First-principles data

crystal & space group & method & remark & result \\
\hline
HfN6Sc5(1 3 1) surface & C2/m, No. 12 & RPBE & on (131), next to N and Sc & dissociative adsorption barrier of gas-phase H2 (RPBE) 0.704 eV; DFT-RPBE transition state energy for dissociative chemisorption of H2 0.70 eV; RPBE dissociative adsorption energy of H2 (adjacent fragments) 0.56 eV \\
MgPtSi(0 1 0) surface & Pnma, No. 62 & RPBE & on (010), next to Mg, Pt and Si & dissociative adsorption barrier of gas-phase H2 (RPBE) 0.51 eV; DFT-RPBE transition state energy for dissociative chemisorption of H2 0.51 eV \\
zirconium digermanide(0 2 1) surface & Cmcm, No. 63 & RPBE & on (021), next to Ge and Zr & dissociative adsorption barrier of gas-phase H2 (RPBE) 0.54 eV; DFT-RPBE transition state energy for dissociative chemisorption of H2 0.54 eV; RPBE dissociative adsorption energy of H2 (adjacent fragments) 0.11 eV \\
AsGeMo(2 0 -1) surface & C2/m, No. 12 & RPBE & on (20−1), next to Ge & dissociative adsorption barrier of gas-phase H2 (RPBE) 0.568 eV; DFT-RPBE transition state energy for dissociative chemisorption of H2 0.57 eV; RPBE dissociative adsorption energy of H2 (adjacent fragments) -0.42 eV \\
B1 niobium carbide(1 0 0) surface & - & RPBE & on (100), next to C and Nb & dissociative adsorption barrier of gas-phase H2 (RPBE) 0.86 eV; DFT-RPBE transition state energy for dissociative chemisorption of H2 0.86 eV; RPBE dissociative adsorption energy of H2 (adjacent fragments) 0.76 eV \\